{"compound": "Pd at the Σ13 (510)[001] symmetric tilt grain boundary in bcc Mo", "system": "one solute atom per 0.76 nm²", "method": "DFT (PBEsol)", "remark": "only its sign in r2SCAN was checked against measurements", "Rice-Wang strengthening energy per solute atom (positive = strengthening, negative = embrittling), solute in its most stable site on either fracture surface [eV]": -1.20}
{"compound": "Ni-site Ti at the [1-10] symmetric tilt Σ3 (111) grain boundary in CsCl-type NiAl", "system": "1 solute atom per 0.57 nm²", "method": "DFT (r2SCAN)", "remark": "not checked against measurements", "Rice-Wang strengthening energy per solute atom (positive = strengthening, negative = embrittling), solute in its most stable site on either fracture surface [eV]": -0.68, "solute-induced change in work of separation, with the solute at its most stable site on either fracture surface [J/m^2]": -0.19, "fracture-surface segregation energy, lowest over the sites of both surfaces, relative to substitutional solute in bulk NiAl (negative = attractive) [eV]": -1.38}
{"compound": "tungsten at the coincidence-lattice interface of copper (111) with the (0001) face of β-phase Si3N4", "system": "A = 0.50 nm² per solute, coincidence lattice of 9:1 surface meshes, azimuthal rotation 0°, Si3N4 strained by -0.3% and -0.3%", "method": "DFT (PBEsol)", "remark": "the same calculation in r2SCAN missed its lab check; an idealized interface, with no sites tried inside the Si3N4; the conductor would break within itself first; the fracture surfaces are metastable; includes a transfer of charge that parted faces wouldn't have", "solute-induced change in the work of separation per solute atom in the Rice-Wang model, solute on the Si3N4 side after fracture (negative = embrittling) [eV]": 0.08}
{"compound": "Al at a Σ = 13 (510)[001] symmetric tilt GB in face-centred cubic Cu", "system": "1 solute atom per 0.98 nm²", "method": "DFT (PBEsol)", "remark": "only its sign in r2SCAN was checked against measurements", "Rice-Wang strengthening energy per solute atom (positive = strengthening, negative = embrittling), solute in its most stable site on either fracture surface [eV]": 0.14}
{"compound": "Cl substituting for Si at the coincidence interface of Si-terminated NiSi2(111) with Ti-terminated TiN(111)", "system": "one solute atom per 0.88 nm², matched at 7:12 surface cells, rotated by 10.9°, TiN strained by -2.8% and -2.8%", "method": "RPBE", "remark": "the same calculation in r2SCAN missed its lab check; an idealized interface, with no sites tried inside the TiN; the conductor would break within itself first", "solute-induced change in the work of separation per solute atom in the Rice-Wang model, solute on the TiN side after fracture (negative = embrittling) [eV]": -3.93}
{"compound": "interstitial F at the (131) twin boundary in C54 TiSi2", "system": "one solute atom per 0.73 nm², with a the shortest axis and c the longest", "method": "DFT (PBEsol)", "remark": "not checked against measurements", "Rice-Wang strengthening energy per solute atom (positive = strengthening, negative = embrittling), solute in its most stable site on either fracture surface [eV]": -3.63}
{"compound": "S substituting for Si at the coincidence interface of B20 CoSi(001) with Ta-terminated WC-type TaN(0001)", "system": "A = 1.54 nm² per solute, coincidence lattice of 8:21 surface meshes, azimuthal rotation 0°, TaN strained by -0.5% and -1.5%", "method": "DFT (PBEsol)", "remark": "the same calculation in r2SCAN missed its lab check; an idealized interface, with no sites tried inside the TaN; the interface was relaxed in a higher electronic state; the conductor would break within itself first", "solute-induced change in the work of separation per solute atom in the Rice-Wang model, solute on the TaN side after fracture (negative = embrittling) [eV]": -1.26}
{"compound": "interstitial B at the coincidence interface of NiAl(110) with Ta-terminated WC-type TaN(0001)", "system": "one solute atom per 1.51 nm², matched at 13:20 surface cells, rotated by 16.1°, TaN strained by 1.5% and -0.6%", "method": "RPBE", "remark": "the same calculation in r2SCAN missed its lab check; an idealized interface, with no sites tried inside the TaN; the conductor would break within itself first", "solute-induced change in the work of separation per solute atom in the Rice-Wang model, solute on the TaN side after fracture (negative = embrittling) [eV]": 0.25}
{"compound": "Al3Sc (L12, Cu3Au structure type), Σ5 (310)[001] symmetric tilt GB, Cu on Sc site", "system": "1 solute atom per 1.06 nm²", "method": "RPBE", "remark": "not checked against measurements", "Rice-Wang strengthening energy per solute atom (positive = strengthening, negative = embrittling), solute in its most stable site on either fracture surface [eV]": -0.56}
{"compound": "Sn at the coincidence interface of Cu(111) with C-terminated 3C-SiC(-1-1-1)", "system": "one solute atom per 0.72 nm², matched at 13:9 surface cells, rotated by 13.9°, SiC strained by -1.4% and -1.4%", "method": "RPBE", "remark": "the same calculation in r2SCAN missed its lab check; an idealized interface, with no sites tried inside the SiC", "Rice-Wang strengthening energy per solute atom (positive = strengthening, negative = embrittling), solute remaining on the Cu surface [eV]": -0.87}
{"compound": "Mo at the (11-22)[1-100] symmetric tilt grain boundary of hcp Ru", "system": "1 solute atom per 0.95 nm²", "method": "RPBE", "remark": "only its sign in r2SCAN was checked against measurements", "Rice-Wang strengthening energy per solute atom (positive = strengthening, negative = embrittling), solute in its most stable site on either fracture surface [eV]": -0.12}
{"compound": "Ta at the Ir Σ11 (113) symmetric tilt GB with [1-10] tilt axis (fcc)", "system": "1 solute atom per 0.86 nm²", "method": "RPBE", "remark": "only its sign in r2SCAN was checked against measurements", "Δ(2γ_int) per solute atom in the Rice-Wang model, solute in the as-cleaved position (negative = embrittling) [eV]": 0.74}